First-principles data

compound & case & functional & remark & (+2/0) transition level below the conduction band [eV] & (+2/0) transition level above the valence band [eV] \\
\hline
peroxide defect formed by hole self-trapping (charge state +2) in a-InGaZnO4 (cooling rate 3 K/ps) & on atoms at most a few Å from an O site at the VB maximum, starting bond distances to Zn/In/In = 1.86/2.03/2.10 Å & HSE & a learned potential made the glass; not checked against measurements, and a related check on crystals missed; one site in one model & 1.40 & 1.15 \\